{"formula": "BiGe2SbTe5", "sg": "Cm", "xc": "WC", "remark": "doubtful: it includes the strain energy of another functional's geometry", "mixing enthalpy with respect to Cm Ge2Sb2Te5 and Cm Ge2Bi2Te5 [meV atom⁻¹]": 0.714}